Calculated properties

formula; space group; method; shortest H–N bond length [Å]; shortest H–O bond length [Å]; shortest C–H bond length [Å]; shortest C–O bond length [Å]; shortest C–N bond length [Å]; shortest C–C distance [Å]
C12H16N2O5; P-1, triclinic; r2SCAN+rVV10; 1.01; 1.01; 1.08; 1.22; 1.33; 1.39